Simulation summary

crystal  symmetry  case  method  remark  result
GeTeO4  Cmmm  -  PBEsol  -  reciprocal of the direction-averaged inverse hole effective mass 0.554 mₑ
ScInSi2O7  C2  at 12 GPa  mBJ  -  reciprocal of the direction-averaged inverse hole effective mass 2.442 mₑ
Hf2TiS6  C2/m  +2% biaxial strain in the (001) plane, other dimensions held  PBE+D3(BJ)  -  reciprocal of the direction-averaged inverse hole effective mass 0.617 mₑ; E_strain 8.164 meV atom⁻¹; direction-averaged in-plane stress σ_ip (positive for tension) 3.255 GPa
ordered AlIn0.5Ga0.5O3  R3  at 6 GPa  PBEsol  doubtful  reciprocal of the direction-averaged inverse hole effective mass 1.779 mₑ
AlB3N4  Imm2  at 0.5 GPa  PBE+D3(BJ)  doubtful  reciprocal of the direction-averaged inverse hole effective mass 1.107 mₑ
NaCdBO3  C2/c  -  PBEsol+D3(BJ)  -  reciprocal of the direction-averaged inverse hole effective mass 1.569 mₑ
Zn3SSeTe  P3m1  -1.5% biaxial strain in the (11-20) plane  PBE  -  reciprocal of the direction-averaged inverse hole effective mass 0.259 mₑ; E_strain 3.999 meV atom⁻¹; direction-averaged in-plane stress σ_ip (positive for tension) -1.564 GPa
CdF2  -  atomically thin sheet  PBEsol  doubtful  reciprocal of the direction-averaged inverse hole effective mass 1.861 mₑ